{"compound": "Zr4Au3In", "space_group": "P4/mmm", "method": "r2SCAN meta-GGA", "free-carrier plasma frequency [eV]": 4.75, "RMS Fermi velocity [×10⁵ m/s]": 4.81, "ρ_0λ product [×10⁻¹⁶ Ω m²]": 11.3, "minimum unscreened plasma frequency [eV]": 4.08, "ω_p,max [eV]": 5.05, "figure of merit ρλ along the optimal transport axis [×10⁻¹⁶ Ω m²]": 10.1}
{"compound": "intermetallic CaPd2Sn", "space_group": "P6_3/mmc, No. 194", "method": "r2SCAN meta-GGA", "free-carrier plasma frequency [eV]": 6.13, "RMS Fermi velocity [×10⁵ m/s]": 7.59, "ρ_0λ product [×10⁻¹⁶ Ω m²]": 10.5, "minimum unscreened plasma frequency [eV]": 4.83, "ω_p,max [eV]": 6.69, "figure of merit ρλ along the optimal transport axis [×10⁻¹⁶ Ω m²]": 9.04}
{"compound": "intermetallic WPd12Al3", "space_group": "P4/mmm, No. 123", "method": "r2SCAN meta-GGA", "free-carrier plasma frequency [eV]": 2.87, "RMS Fermi velocity [×10⁵ m/s]": 3.15, "ρ_0λ product [×10⁻¹⁶ Ω m²]": 22.2, "minimum unscreened plasma frequency [eV]": 1.82, "ω_p,max [eV]": 3.27, "figure of merit ρλ along the optimal transport axis [×10⁻¹⁶ Ω m²]": 17.7}
{"compound": "AsTeSe4", "space_group": "C2/m, No. 12", "method": "r²SCAN+rVV10", "free-carrier plasma frequency [eV]": 3.34, "RMS Fermi velocity [×10⁵ m/s]": 4.93, "ρ_0λ product [×10⁻¹⁶ Ω m²]": 22.5, "minimum unscreened plasma frequency [eV]": 2.94, "ω_p,max [eV]": 3.56, "figure of merit ρλ along the optimal transport axis [×10⁻¹⁶ Ω m²]": 20.0}